Calculated properties

[HSE06 on r²SCAN geometries] amorphous In-Zn mixed oxide with a molar In-to-Zn ratio of 1:5, Zn atom (bonded to 4 O; 3.04 Å from the defect) at an O vacancy with one H 3.5 Å away (charge -1; as H on metal; the missing O was bonded to 1 In and 3 Zn; the metals nearest to the vacant site are In at 1.6 Å, Zn at 1.9 Å, Zn at 2.6 Å, Zn at 2.6 Å and Zn at 3.0 Å) (remark: such values missed their lab check; a learned potential made the glass; metals trap two of the electrons, and in HSE06 such forms are almost never as stable as charge +1; includes a lasting rearrangement of the glass): electric quadrupole interaction constant C_Q(⁶⁷Zn) = 25.9 MHz
[r²SCAN with semicore states] amorphous In-Ga-Zn oxide (In:Ga:Zn = 3:2:1), Zn atom (bonded to 4 O at 1.89 to 2.06 Å), defect-free, quenched sample 6 (remark: such values missed their lab check; a learned potential made the glass): electric quadrupole interaction constant C_Q(⁶⁷Zn) = -22.8 MHz
[LAK on r²SCAN geometries] amorphous Ga-Zn mixed oxide with a molar Ga-to-Zn ratio of 2:1, Zn atom (bonded to 4 O; 3.25 Å from the defect) at interstitial H (charge +1; as a hydroxyl; nearest metals Ga at 2.5 Å, Zn at 2.6 Å, Ga at 3.2 Å, Zn at 3.3 Å and Ga at 3.3 Å) (remark: such values missed their lab check; a learned potential made the glass; includes a lasting rearrangement of the glass; the sign means little, as η is near 1): electric quadrupole interaction constant C_Q(⁶⁷Zn) = 12.9 MHz
[r²SCAN with semicore states] a-In–Ga–Zn–O with cation ratio In:Ga:Zn = 2:1:3, Zn atom (bonded to 4 O at 1.90 to 2.06 Å) (the higher in coupling of 2 such), sample 5, generated by quenching, no defect introduced (remark: such values missed their lab check; a learned potential made the glass): electric quadrupole interaction constant C_Q(⁶⁷Zn) = 30.6 MHz
[LAK on r²SCAN geometries] a-In–Ga–Zn–O with cation ratio In:Ga:Zn = 5:1:6, Zn atom (bonded to 4 O and 1 H; to 4 O without the defect; 2.23 Å from the defect) at interstitial H (charge -1; as H on metal; nearest metals Zn at 1.7 Å, In at 1.9 Å, Zn at 2.2 Å, Zn at 3.3 Å and In at 3.5 Å) (remark: such values missed their lab check; a learned potential made the glass; usually not the lowest form at this charge): electric quadrupole interaction constant C_Q(⁶⁷Zn) = 30.0 MHz
[LAK on r²SCAN geometries] amorphous Ga-Zn mixed oxide with a molar Ga-to-Zn ratio of 1:5, Zn atom (bonded to 4 O at 1.91 to 2.08 Å), sample 3, generated by quenching, no defect introduced (remark: such values missed their lab check; a learned potential made the glass): electric quadrupole interaction constant C_Q(⁶⁷Zn) = -21.7 MHz
[LAK on r²SCAN geometries] a-InGaZnO4 at a low density of 4.75 g/cm³, Zn atom (bonded to 3 O; to 5 O without the defect; 2.73 Å from the defect) at an O vacancy holding one H (charge -1; as H on metal; the missing O was bonded to 2 In, 1 Ga and 1 Zn; nearest metals In at 1.7 Å, Ga at 2.0 Å, In at 2.4 Å, Zn at 2.7 Å and Zn at 3.4 Å) (remark: such values missed their lab check; a learned potential made the glass; it may ionize in a larger cell; metals trap two of the electrons, and in HSE06 such forms are almost never as stable as charge +1; the sign means little, as η is near 1): electric quadrupole interaction constant C_Q(⁶⁷Zn) = -44.8 MHz
[r²SCAN with semicore states] amorphous Ga-Zn mixed oxide with a molar Ga-to-Zn ratio of 1:1, Zn atom (bonded to 4 O at 1.89 to 2.06 Å), sample 8, generated by quenching, no defect introduced (remark: such values missed their lab check; a learned potential made the glass): electric quadrupole interaction constant C_Q(⁶⁷Zn) = 16.5 MHz
[LAK on r²SCAN geometries] a-In–Ga–Zn–O with cation ratio In:Ga:Zn = 1:4:1, Zn atom (neighbours O at 1.90, 2.05, 2.07 and 2.39 Å; H at 1.64 Å; nearest metal Ga at 2.79 Å; 1.64 Å from the defect) at an O vacancy holding one H (charge -1; as H on metal; the missing O was bonded to 3 Ga and 1 Zn; nearest metals Ga at 1.5 Å, Ga at 1.8 Å, Zn at 2.2 Å, Ga at 2.4 Å and Zn at 3.4 Å) (remark: such values missed their lab check; a learned potential made the glass; it may ionize in a larger cell; metals trap two of the electrons, and in HSE06 such forms are almost never as stable as charge +1): electric quadrupole interaction constant C_Q(⁶⁷Zn) = -22.1 MHz, quadrupole asymmetry parameter η = 0.60
[LAK on r²SCAN geometries] a-In–Ga–Zn–O with cation ratio In:Ga:Zn = 1:3:2, Zn atom (bonded to 4 O; 3.41 Å from the defect) at interstitial H (charge -1; as H on metal; nearest metals In at 1.9 Å, Ga at 1.9 Å, Zn at 2.0 Å, Ga at 3.1 Å and Ga at 3.3 Å) (remark: such values missed their lab check; a learned potential made the glass; usually not the lowest form at this charge): electric quadrupole interaction constant C_Q(⁶⁷Zn) = 25.6 MHz
[HSE06 on r²SCAN geometries] a-In–Ga–Zn–O with cation ratio In:Ga:Zn = 3:1:1, Zn atom (bonded to 4 O; 2.69 Å from the defect) at an O vacancy holding one H (charge +1; as H on metal; the missing O was bonded to 2 In, 1 Ga and 1 Zn; nearest metals Ga at 1.8 Å, Zn at 2.3 Å, In at 2.6 Å, In at 2.9 Å and In at 3.1 Å) (remark: such values missed their lab check; a learned potential made the glass; the sign means little, as η is near 1): electric quadrupole interaction constant C_Q(⁶⁷Zn) = -19.2 MHz
[LAK on r²SCAN geometries] amorphous In-Zn mixed oxide with a molar In-to-Zn ratio of 1:2, Zn atom (bonded to 4 O; 3.06 Å from the defect) at an O vacancy (charge 0; the missing O was bonded to 2 In and 2 Zn; nearest metals In at 1.8 Å, Zn at 1.8 Å, Zn at 2.5 Å, In at 2.7 Å and Zn at 3.1 Å) (remark: such values missed their lab check; a learned potential made the glass; the sign means little, as η is near 1): electric quadrupole interaction constant C_Q(⁶⁷Zn) = -16.3 MHz
[LAK on r²SCAN geometries] amorphous In-Ga-Zn oxide (In:Ga:Zn = 1:1:2), Zn atom (bonded to 4 O; 3.30 Å from the defect) at an O vacancy holding two H (charge 0; as two H on metals; the missing O was bonded to 1 Ga and 2 Zn; nearest metals Ga at 1.9 Å, Zn at 1.9 Å, Zn at 2.1 Å, Zn at 3.1 Å and Ga at 3.3 Å) (remark: such values missed their lab check; a learned potential made the glass; the sign means little, as η is near 1): electric quadrupole interaction constant C_Q(⁶⁷Zn) = 12.2 MHz
[HSE06 on r²SCAN geometries] a-In–Ga–Zn–O with cation ratio In:Ga:Zn = 2:3:1, Zn atom (bonded to 4 O; to 5 O without the defect; 3.03 Å from the defect) at interstitial H (charge -1; as a hydroxyl; nearest metals In at 2.3 Å, Ga at 2.5 Å, Ga at 2.6 Å, Ga at 2.7 Å and Zn at 3.0 Å) (remark: such values missed their lab check; a learned potential made the glass; metals trap two of the electrons, and in HSE06 such forms are almost never as stable as charge +1; includes a lasting rearrangement of the glass): electric quadrupole interaction constant C_Q(⁶⁷Zn) = 25.7 MHz
[LAK on r²SCAN geometries] amorphous Ga-Zn oxide (Ga:Zn = 1:2), Zn atom (neighbours O at 1.93, 1.95, 1.97 and 2.06 Å; nearest metal Zn at 2.98 Å; 2.24 Å from the defect) at an O vacancy (charge +2; the missing O was bonded to 1 Ga and 3 Zn; nearest metals Ga at 1.8 Å, Zn at 2.2 Å, Zn at 2.3 Å, Zn at 2.3 Å and Zn at 3.1 Å) (remark: such values missed their lab check; a learned potential made the glass; the sign means little, as η is near 1): electric quadrupole interaction constant C_Q(⁶⁷Zn) = 8.3 MHz, quadrupole asymmetry parameter η = 0.94
[HSE06 on r²SCAN geometries] a-In–Ga–Zn–O with cation ratio In:Ga:Zn = 3:1:2, Zn atom (bonded to 5 O; 3.65 Å from the defect) at an O vacancy with one H 2.8 Å away (charge -1; as H on metal; the missing O was bonded to 2 In, 1 Ga and 1 Zn; the metals nearest to the vacant site are In at 1.5 Å, In at 2.1 Å, Zn at 2.2 Å, Ga at 2.2 Å and Ga at 3.4 Å) (remark: such values missed their lab check; a learned potential made the glass; metals trap two of the electrons, and in HSE06 such forms are almost never as stable as charge +1): electric quadrupole interaction constant C_Q(⁶⁷Zn) = -27.2 MHz
[LAK on r²SCAN geometries] a-In–Ga–Zn–O with cation ratio In:Ga:Zn = 1:1:4, Zn atom (bonded to 4 O; 3.97 Å from the defect) at an O vacancy (charge +2; the missing O was bonded to 4 Zn; nearest metals Zn at 1.9 Å, Zn at 2.0 Å, Zn at 2.2 Å, Zn at 2.5 Å and Zn at 3.4 Å) (remark: such values missed their lab check; a learned potential made the glass; includes a lasting rearrangement of the glass): electric quadrupole interaction constant C_Q(⁶⁷Zn) = 29.6 MHz
[HSE06 on r²SCAN geometries] a-In–Ga–Zn–O with cation ratio In:Ga:Zn = 1:3:6, Zn atom (bonded to 4 O; 3.76 Å from the defect) at two interstitial H from a split H2 (charge 0; as one H on metal and a hydroxyl; the metals nearest to either H are Zn at 1.7 Å, Zn at 1.8 Å, Ga at 2.3 Å, Zn at 2.5 Å and In at 2.7 Å) (remark: such values missed their lab check; a learned potential made the glass): electric quadrupole interaction constant C_Q(⁶⁷Zn) = -18.9 MHz
[LAK on r²SCAN geometries] amorphous In-Zn mixed oxide with a molar In-to-Zn ratio of 1:3, Zn atom (bonded to 4 O; 3.87 Å from the defect) at interstitial H (charge +1; as a hydroxyl; nearest metals Zn at 2.4 Å, Zn at 2.5 Å, Zn at 2.7 Å, In at 2.8 Å and Zn at 3.0 Å) (remark: such values missed their lab check; a learned potential made the glass; the sign means little, as η is near 1): electric quadrupole interaction constant C_Q(⁶⁷Zn) = -15.5 MHz
[LAK on r²SCAN geometries] a-In–Ga–Zn–O with cation ratio In:Ga:Zn = 2:1:2, Zn atom (bonded to 4 O; 3.68 Å from the defect) at an O vacancy holding one H (charge +1; as H on metal; the missing O was bonded to 3 In and 1 Zn; nearest metals In at 1.8 Å, Zn at 2.0 Å, In at 2.2 Å, Ga at 3.5 Å and Zn at 3.7 Å) (remark: such values missed their lab check; a learned potential made the glass; includes a lasting rearrangement of the glass): electric quadrupole interaction constant C_Q(⁶⁷Zn) = -15.7 MHz
[LAK on r²SCAN geometries] amorphous In-Zn mixed oxide with a molar In-to-Zn ratio of 5:1, Zn atom (bonded to 5 O; 2.87 Å from the defect) at an O vacancy with one H 4.1 Å away (charge +1; as H on metal; the missing O was bonded to 4 In; the metals nearest to the vacant site are In at 2.2 Å, In at 2.3 Å, In at 2.5 Å, In at 2.7 Å and Zn at 2.9 Å) (remark: such values missed their lab check; a learned potential made the glass; the sign means little, as η is near 1): electric quadrupole interaction constant C_Q(⁶⁷Zn) = 25.4 MHz
[r²SCAN] amorphous In-Zn mixed oxide with a molar In-to-Zn ratio of 1:1, Zn atom (bonded to 4 O; 3.05 Å from the defect) (the higher in coupling of 2 such) at interstitial H (charge +1; as a hydroxyl; nearest metals In at 2.6 Å, In at 2.7 Å, In at 2.8 Å, Zn at 3.0 Å and In at 3.1 Å) (remark: such values missed their lab check; a learned potential made the glass): electric quadrupole interaction constant C_Q(⁶⁷Zn) = 21.0 MHz, quadrupole asymmetry parameter η = 0.44
[r²SCAN] amorphous Ga-Zn oxide (Ga:Zn = 5:1), Zn atom (bonded to 4 O; 3.69 Å from the defect) at an O vacancy (charge +2; the missing O was bonded to 2 Ga and 1 Zn; nearest metals Ga at 2.0 Å, Ga at 2.1 Å, Zn at 2.5 Å, Ga at 3.6 Å and Zn at 3.7 Å) (remark: such values missed their lab check; a learned potential made the glass): electric quadrupole interaction constant C_Q(⁶⁷Zn) = 45.1 MHz, quadrupole asymmetry parameter η = 0.30
[LAK on r²SCAN geometries] a-In–Ga–Zn–O with cation ratio In:Ga:Zn = 5:1:3, Zn atom (bonded to 3 O; to 4 O without the defect; 1.47 Å from the defect) at an O vacancy (charge 0; the missing O was bonded to 2 In and 2 Zn; nearest metals Zn at 1.5 Å, In at 1.9 Å, In at 2.0 Å, Zn at 2.9 Å and Zn at 3.5 Å) (remark: such values missed their lab check; a learned potential made the glass; the structure isn't a minimum in HSE06): electric quadrupole interaction constant C_Q(⁶⁷Zn) = -14.9 MHz